[r2SCAN+rVV10] bare wz-ZnO(10-10) slab, etch step SF4(g) → F (on 2 Zn) + SF3 (on 1 O) (SF4 breaking its S-F bond), 1.34 nm² cell (remark: the saddle covers only a later part of the step): outward dipole moment of the cell at the TS relative to the unreacted surface = -0.43 e Å
[r2SCAN+rVV10] hydroxylated Al2O3(0001) of the α phase, with 15.3 bridging OH groups per nm², reaction O-H* + Sn(iPr)(NMe2)3 → O-Sn(iPr)(NMe2)2* + HNMe2 (first ligand exchange), 1.37 nm² cell: μ_after − μ_before for the surface in this step (per cell, outward component, without any gaseous product) = 0.20 e Å
[r2SCAN+rVV10] otherwise Cl-covered Si(001)-2×1, reaction Si2Cl6(g) → Si2Cl5* + Cl* (dissociative adsorption) at the two atoms of one dimer (bare Si and bare Si), 2.36 nm² cell: outward dipole moment of the cell at the transition state relative to the unreacted surface = 0.15 e Å, net Hirshfeld charge on the reacting Cl centre at the saddle point = 0.04 e, Δμ_z (outward), adsorbed-product state minus pre-step surface = 0.00 e Å
[r2SCAN+rVV10] bare bixbyite Y2O3(111), etch step (*Cl)2(*O)2(*OH)3YCl → the surface without it + YCl3(g) (YCl3 leaving; once the site has reacted with 3 HCl), 1.94 nm² cell: Δμ_⊥ per cell (outward positive, post-step minus pre-step surface, any gas product gone) = 1.10 e Å
[r2SCAN+rVV10] hydroxylated m-HfO2(-111) with 2.3 terminal and 2.3 bridging OH per nm², reaction O-H* + SnBr4 → O-SnBr3* + HBr (first ligand exchange), 1.31 nm² cell: μ_after − μ_before for the surface in this step (per cell, outward component, without any gaseous product) = -0.41 e Å
[r2SCAN+rVV10] H/Ge(110) at a coverage of one H on every top-layer Ge atom, etch step (*Ge)(*GeH)2GeF + HF(g) + NH3(g) → (*GeH)2GeF2 + *GeH + NH3(g) (HF breaking the Ge-Ge back bond, with NH3 as the proton's relay), 1.36 nm² cell: Δμ_⊥ per cell (outward positive, post-step minus pre-step surface, any gas product gone) = -0.27 e Å
[r2SCAN+rVV10] amorphous Si3N4 with F and NH surface densities of 4.3 and 4.3 nm⁻², respectively, etch step H(g) → H (on the site's neighbour N), with the surface's Si-N parted (the first reaction of H• near the Si-N back bond of (*N)2SiF2; once the site has reacted with 1 HF), near the site: one N that starts bonded to Si at 1.72, Si at 1.74 and Si at 1.77 Å, 1.16 nm² cell (remark: its edge-sharing tetrahedra may be unusually reactive; one patch of a glass that a learned potential made; one site of one small amorphous model; the surface is metastable, as it has a lower form): outward dipole moment of the cell with the products adsorbed, relative to the unreacted surface = 0.13 e Å
[r2SCAN+rVV10] H-terminated Si0.5Ge0.5(100)-(2×1) with one H per dimer atom, etch step (*Ge)(*Si)(*SiH)GeF + HF(g) → (*Ge)(*SiH)GeF2 + *SiH (HF breaking the Ge-Si back bond), at the Ge that starts bonded to F at 1.77, Si at 2.40, Si at 2.46 and Ge at 2.44 Å, whose 2.40 Å bond breaks, 1.22 nm² cell (remark: one random arrangement of the alloy): outward dipole moment of the cell at the TS relative to the unreacted surface = -0.07 e Å, TS Hirshfeld charge (reacting Si atom) = -0.04 e, TS Hirshfeld charge (reacting Ge atom) = 0.28 e, TS Hirshfeld charge (reacting F atom) = -0.14 e, TS Hirshfeld charge (reacting H atom) = 0.05 e, outward dipole moment of the cell with the products adsorbed, relative to the unreacted surface = -0.16 e Å
[r2SCAN+rVV10] α-cristobalite SiO2(101) with 4.9 NH2 per nm², etch step (*O)3Si(NH2) + HCl(g) → (*O)3SiCl + NH3(g) (HCl replacing NH2), 1.63 nm² cell (remark: the saddle covers only a later part of the step; the surface is metastable, as it has a lower form): outward dipole moment of the cell at the TS relative to the unreacted surface = -0.41 e Å
[r2SCAN+rVV10] fluorinated anatase TiO2(101) (5.2 terminal F nm⁻², 5.2 bridging F nm⁻²), etch step *TiF + *O + HF(g) + H2O(g) → *TiF-F + *O-H + H2O(g), where F is shared with Ti (HF splitting its H-F bond over TiF and O, with H2O as the proton's relay), at a site with one Ti that starts bonded to O at 1.86, O at 1.93, O at 1.93, O at 1.96, O at 2.00 and F at 1.98 Å, 1.16 nm² cell: Δμ_⊥ per cell (outward positive, post-step minus pre-step surface, any gas product gone) = 0.07 e Å